1. hydroxylated (101) face of α-cristobalite SiO2 with 4.9 OH nm⁻² present as single silanols, band of the bend of OH bonded to Zn (one mode per cell) at the reacting site before the step Zn-O-H* + Hf(NMe2)4 → Zn-O-Hf(NMe2)3* + HNMe2 (earlier: ZnMe2 binds at O-H and loses Me as CH4, then H2O replaces the grafted group's Me with OH, releasing CH4), simulation cell of 1.6 nm²: r2SCAN+rVV10 (remark: such values missed their lab check in r2SCAN+rVV10) harmonic wavenumber 792 cm-1, harmonic wavenumber with D in place of H 593 cm-1